DFT-r2SCAN run on La2Pd4As3P in P-4m2 finished: interband ε_2 averaged over 800–2500 nm = 34
r2SCAN+rVV10 shifted to the HSE06 gap run on C18H14N4O2 in No. 2 finished: long-wavelength refractive index = 1.86, high-frequency dielectric constant ε_∞ = 3.46, index of refraction at 589 nm = 1.93, long-wavelength Δn = 0.511, birefringence at 589 nm = 0.597, Abbe value = 16
r2SCAN+rVV10 run on Rb2SnTeS5 in Cmc21 finished: calculated energy band gap = 1.25 eV
r2SCAN+rVV10 run on C11H13CuN5O4 in No. 2 finished: E_hull = 170 meV atom⁻¹, cohesive energy of the solid = 4.87 eV/atom, density = 1.84 g cm⁻³